Task: estimate the r²SCAN result for MoCo3Ni4 (I4/mmm).
Answer: mean density of states in a window of roughly ±0.2 eV centred on E<sub>F</sub> 0.764 states/eV per atom, DOS spin polarization near E<sub>F</sub> -40.71 % and largest local spin magnetic moment μ<sub>spin</sub> 2.066 μ_B